Calculated properties

Li2CdAs2 in P63mc
functional: r2SCAN+rVV10
magnetic moment: 0.00 μB per atom

ordered GdMg0.5Hg0.5 in Fm-3m
functional: r2SCAN meta-GGA
magnetic moment: 3.93 μB per atom